First-principles data

tetragonal BaLaO (No. 129), compare: mixture / DFT (LDA) / DFT-LDA bandgap Eg 0.00 eV
orthorhombic SrRh₅As₂ (No. 71) / DFT-r2SCAN / shear modulus 64 GPa / elastic modulus 170 GPa
FeNb3S6 (P6322) / DFT-r2SCAN / calculated VBM–CBM gap 0.00 eV
orthorhombic Y₃GaTe₂ (No. 71) / DFT-HSE06 / calculated VBM–CBM gap 0.00 eV